{"compound": "tetragonal Co2Pd2Pt", "space_group": "I4mm", "method": "EAM (force field)", "modulus of rigidity (Hill average) [GPa]": 60.05, "Hill Young's modulus E_H [GPa]": 164.3, "elastic stiffness constant C11 [GPa]": 313.7, "elastic stiffness constant C12 [GPa]": 149.0, "elastic stiffness constant C13 [GPa]": 186.0, "elastic stiffness constant C33 [GPa]": 217.4}
{"compound": "trigonal HfAl2C2", "space_group": "P3m1", "method": "PET-OMat-S (machine-learned potential)", "remark": "without LO-TO splitting", "highest phonon wavenumber at q = 0 (without LO–TO splitting) [cm-1]": 586}
{"compound": "trigonal TaW2S4Se2", "space_group": "P3m1", "system": "+2.25% (0001) biaxial strain, out-of-plane dimension fixed", "method": "r2SCAN+D3(BJ)", "average nearest-neighbor distance ⟨d_NN⟩ [Å]": 2.486, "shortest S nearest-neighbour distance [Å]": 2.445, "distance from sulfur to the furthest atom in its first coordination sphere [Å]": 2.446}
{"compound": "monoclinic MgCr2Cl6", "space_group": "C2/m", "method": "rVV10", "remark": "doubtful: two programs disagree under rVV10", "average DOS within approximately ±0.2 eV of the Fermi level [states/eV per atom]": 0.513}
{"compound": "orthorhombic Sc2Se2Te", "space_group": "Immm", "method": "PET-OMat-S (machine-learned potential)", "lowest zone-centre optic mode frequency (negative when imaginary) [cm-1]": 40.09}
{"compound": "rhombohedral CuVF6", "space_group": "R-3", "method": "B3PW91", "calculated E_g [eV]": 1.33}
{"compound": "tetragonal Co4Zn", "space_group": "I4/m", "system": "120° spiral magnetic order", "method": "DFT (PBEsol)", "calculated E_g [eV]": 0.00}
{"compound": "NiAs-type BaO", "space_group": "P63/mmc", "system": "-2.4% (11-20) biaxial strain, out-of-plane dimension fixed", "measured": "unstrained BaO (NaCl type, Fm-3m): smallest direct gap = 3.98 eV (single crystal, 2 K, direct gap at X point)", "method": "revM06", "calculated E_g^dir [eV]": 5.412, "50th-percentile optical transition energy [eV]": 11.31}